r2SCAN predicts that interstitial Li at the 30° Shockley partial in Si in No. 227 (Burgers vector 1/6⟨112⟩, line along ⟨110⟩, glide plane (111), core structure: glide set, with its core atoms paired along the line, one defect per 15.4 Å of line) has a nearest-neighbor distance of Li at the dislocation core, charge state +1 of 2.67 Å, a Löwdin atomic charge of Li at the dislocation core (defect charge state +1) of 0.76 e, a distance r from the core center, most stable site, charge state +1 of 1.1 Å and an excess Voronoi volume of its most stable site in the clean dislocation core, for charge state +1 of 3.1 %.
LAK on r²SCAN geometries gives an O atom (bonded to 2 Ga; 3.52 Å from the defect) at an O vacancy (charge 0; the missing O was bonded to 3 Ga; nearest metals Ga at 2.1 Å, Ga at 2.1 Å, Ga at 2.3 Å, Ga at 3.0 Å and Ga at 3.2 Å) in amorphous Ga2O3 (remark: such values missed their lab check; a learned potential made the glass) a ¹⁷O QCC (C_Q) of -5.70 MHz.
PBEsol ΔSCF on r²SCAN geometries predicts that Bi incorporated on the B sublattice (Bi_{B}) in cubic BAs (charge 0, atom: B with 4 As at 2.04 to 2.08 Å, 3.6 Å from the defect) (remark: such values missed their lab check, which had only other elements; one k-point can split like atoms by about 0.3 eV) has a B 1s binding energy shift with respect to the pristine bulk of 0.13 eV.
harmonic transition-state theory on RPBE//rev-vdW-DF2 predicts that the reaction Ni(acac)2* → Ni(CH3C(O)CC(CH3)O)(acac)* + H* on Al/Ni-terminated NiAl(110) precovered with 1.8 CH3CH(CH2)CH3 per nm² (1.64 nm² cell, acac: acetylacetonate) (remark: any barrier to entering the layer is left out; may be too fast, as any rise to the separated fragments isn't counted) has a common logarithm of the reaction probability per surface collision from the gas phase at 300 °C, layer blocking not included of -29.6.